First-principles data

Within harmonic transition-state theory on rev-vdW-DF2, the reaction cyclo[C(CH2CH3)CH2CH2CH2CH2]* → cyclo[C(CH2CH3)CH2CH2CH2CH]* + H* on Rh(211) (remark: this method missed its lab check on barriers) is found to have a log10 of the forward rate constant in s⁻¹ (200 °C) of 13.0, a log10 of the forward rate constant in s⁻¹ (300 °C) of 13.1, a log10 of the forward rate constant in s⁻¹ (400 °C) of 13.1 and a log10 of the backward rate constant in s⁻¹ (300 °C, per site at unit coverages) of 6.3.